| formula | space group | case | method | electron affinity [eV] |
|---|---|---|---|---|
| orthorhombic perovskite iron titanium trioxide(110) surface | - | top layer Fe, then O and O, from the bulk band edges | r2SCAN+U | 4.21 |
| orthorhombic AgGaSeS(011) surface | I2<sub>1</sub>2<sub>1</sub>2<sub>1</sub> | top layer Ag, then Se, from the bulk band edges | DFT-HSE06 | 4.13 |
| rhombohedral cobalt zirconium hexafluoride(01-12) surface | R-3 | top layer half a plane of F, then 2 F and CoZr, from the bulk band edges | DFT-HSE06 | 3.52 |
| α-Gd<sub>2</sub>NCl<sub>3</sub>(100) surface | - | top layer Cl, then Gd, from the bulk band edges | DFT-HSE06 | 2.78 |
| tetragonal CuCdF<sub>4</sub>(100) surface | I4/mcm | top layer 2 F, then CuCd, from the bulk band edges | DFT-HSE06 | 4.59 |
| tetragonal AgCuCdSiS<sub>4</sub>(103) surface | I-4 | top layer Ag, then S, from the bulk band edges | DFT-r2SCAN | 4.17 |
| tetragonal Zn<sub>2</sub>GeSiP<sub>4</sub>(110) surface | I-4 | top layer ZnSiP<sub>2</sub>, then ZnGeP<sub>2</sub>, from the bulk band edges | DFT-HSE06 | 3.96 |
| hexagonal lanthanum fluoroselenide(10-10) surface | P6<sub>3</sub>/mmc | top layer F (out of LaF), then La (out of LaF) and 2 Se, from the bulk band edges | DFT-r2SCAN | 3.11 |
| SrNiRuO6 | C2 | (021) surface, ending in O over Ni, from the bulk band edges | DFT-HSE06 | 5.16 |
| rhombohedral MgAl<sub>10</sub>O<sub>16</sub>(11-20) surface | R3m | top layer half a plane of Al<sub>4</sub>O<sub>8</sub>, then MgAl<sub>6</sub>O<sub>8</sub>, from the bulk band edges | DFT-HSE06 | 1.20 |
| orthorhombic Ge<sub>4</sub>TeSe<sub>3</sub>(110) surface | Pmn2<sub>1</sub> | top layer half a plane of Te, then Ge, from the bulk band edges | DFT-HSE06 | 3.93 |
| rhombohedral GdCuO<sub>2</sub>(11-20) surface | R-3m | top layer GdCuO<sub>2</sub>, then GdCuO<sub>2</sub>, from the bulk band edges | DFT-HSE06 | 0.91 |